With r2SCAN+rVV10, we obtain for trigonal Ge2Sb2S5 (#164) (remark: without LO-TO splitting) a highest optical phonon frequency at Γ of 300 cm^-1.
Calculations on Zr4ON3 (Cmmm) with r2SCAN yield an rms displacement of Zr along the a axis at 298 K of 0.057 Å, a u_rms(Zr) along b at 298 K of 0.057 Å, a square root of the c-axis mean-square displacement (MSD) of Zr at 298 K of 0.060 Å, an rms displacement of O along the a axis at 298 K of 0.071 Å, a u_rms(O) along b at 298 K of 0.073 Å and a square root of the c-axis mean-square displacement (MSD) of O at 298 K of 0.078 Å.
Calculations on RbSmO2 (R-3m) (at 300 K) with r2SCAN yield a median group velocity v_g of the heat carriers in the most thermally resistive direction of 1.6 km s⁻¹ and a median heat-carrier lifetime in the least thermally conductive direction of 11 ps.
Calculations on MgV4O8 (Pm) with r2SCAN+U and HSE06 yield a max. longitudinal piezo coefficient e of 1.10 C m⁻², a maximum longitudinal piezoelectric strain coefficient of 7.1 pC/N, a maximum piezoelectric strain constant in shear of 14.0 pC/N, a magnitude of the piezoelectric charge constant under hydrostatic pressure of 1.3 pC/N, a largest longitudinal piezoelectric voltage constant of 30.6 mV m/N and a (k_t²)_max of 1.4 %.
With r2SCAN, we obtain for orthorhombic ZrSc2N3 (#71) a λ_e-ph of 0.35, a relative contribution of the three lowest phonon branches to λ of 15 %, a superconducting transition temperature of 0.24 K, an anisotropic T_c of 0.53 K, a Tc (McMillan) of 0.27 K and a Tc (Allen-Dynes) of 0.27 K.
Calculations on holes in the valence band of tetragonal GaHg2CuS4 (#82) with HSE06 + spin-orbit coupling yield a maximum power factor divided by relaxation time at room temperature of 16 ×10¹⁰ W/(m K² s), a maximum power factor divided by relaxation time at 600 K of 42 ×10¹⁰ W/(m K² s) and a maximum power factor divided by relaxation time at 900 K of 67 ×10¹⁰ W/(m K² s).
Calculations on trigonal PtBaGeO6 (#149) with r2SCAN yield a square root of the c-axis mean-square displacement (MSD) of Ba at 298 K of 0.078 Å, an rms displacement of Ba perpendicular to c at 298 K of 0.106 Å, a square root of the c-axis mean-square displacement (MSD) of Pt at 298 K of 0.075 Å, an rms displacement of Pt perpendicular to c at 298 K of 0.064 Å, a square root of the c-axis mean-square displacement (MSD) of Ge at 298 K of 0.088 Å and an rms displacement of Ge perpendicular to c at 298 K of 0.070 Å.
Calculations on triclinic ordered Sr1.5Ca0.5NiWO6 (#1) with r2SCAN+U and HSE06 (remark: signs depend on the cell's orientation) yield a piezoelectric matrix element d31 (strain-charge form) of 0.6 pC/N, a piezoelectric matrix element d32 (strain-charge form) of -1.0 pC/N, a piezoelectric matrix element d33 (strain-charge form) of 0.3 pC/N, a piezoelectric matrix element d34 (strain-charge form) of -1.3 pC/N, a piezoelectric matrix element d35 (strain-charge form) of -0.7 pC/N and a piezoelectric matrix element d36 (strain-charge form) of 0.1 pC/N.
With r2SCAN, we obtain for beta-Al9Mn3Si a thermal expansion coefficient along the a axis at room temperature of 11.1 ×10⁻⁶ K⁻¹, a linear thermal expansion coefficient α_b at room temperature of 11.1 ×10⁻⁶ K⁻¹ and a lattice thermal expansion coefficient (1/c)(dc/dT) at room temperature of 13.7 ×10⁻⁶ K⁻¹.
Calculations on Cu3NbTe3S (R3m) with r2SCAN + spin-orbit coupling (remark: The undoped crystal's own electrons and holes change the coefficient by 10 μV/K or more up to 10¹⁸ per cm³ at 900 K, and the second set's often at heavier doping and lower temperature too. Those values hang on the gap, and on giving electrons and holes the same relaxation time. r2SCAN usually makes a gap too narrow. HSE06 gives these bands a gap of 1.39 eV) yield a σ_a/τ (undoped, 600 K) of 0.00058 ×10¹⁸ per Ω m s, a σ_a/τ (undoped, 900 K) of 0.023 ×10¹⁸ per Ω m s, a σ_c/τ (undoped, 600 K) of 0.00039 ×10¹⁸ per Ω m s and a σ_c/τ (undoped, 900 K) of 0.017 ×10¹⁸ per Ω m s.
Calculations on X2-Sc2SiO5 (#15) (T = 600 K) with r2SCAN yield a force from third-order IFCs as % of that from second-order IFCs at classical thermal displacements of 19, a four-phonon share of heat-carrying phonon scattering in per cent of 14 and a coherence contribution to lattice thermal conductivity in percent of 48.
Calculations on NaBe4SbO7 (P63mc) with r2SCAN (remark: signs depend on the cell's orientation) yield a piezoelectric matrix element d15 (strain-charge form) of 1.2 pC/N, a piezoelectric matrix element d31 (strain-charge form) of 0.5 pC/N and a piezoelectric matrix element d33 (strain-charge form) of -0.9 pC/N.
With r2SCAN+U, we obtain for rhombohedral RhNiF6 (#148) a mean vibrational wavenumber of the Ni sublattice of 228 cm^-1, a mean vibrational wavenumber of the Rh sublattice of 282 cm^-1 and a mean vibrational wavenumber of the F sublattice of 326 cm^-1.
Calculations on electrons in the conduction band of rhombohedral Sn2P2S6 (#148) with r2SCAN + spin-orbit coupling yield a maximum power factor divided by relaxation time at room temperature of 20 ×10¹⁰ W/(m K² s), a maximum power factor divided by relaxation time at 600 K of 41 ×10¹⁰ W/(m K² s) and a maximum power factor divided by relaxation time at 900 K of 55 ×10¹⁰ W/(m K² s).
Calculations on trigonal Bi2Ca2Se5 (#164) with r2SCAN+rVV10 yield a nearest-neighbour Bi–Se distance of 2.85 Å and a nearest-neighbour Ca–Se distance of 2.94 Å.
With HSE06 + spin-orbit coupling, we obtain for electrons in C5H5N2NaO4 (P-1) (remark: The electrons are so heavy that they may hop rather than move in bands, which the calculation assumes) a Seebeck coefficient α for a doping density of 1e+18/cm³ at room temperature of -722 μV/K, a Seebeck coefficient α for a doping density of 1e+19/cm³ at room temperature of -524 μV/K, a Seebeck coefficient α for a doping density of 1e+20/cm³ at room temperature of -325 μV/K and a Seebeck coefficient α for a doping density of 1e+21/cm³ at room temperature of -132 μV/K.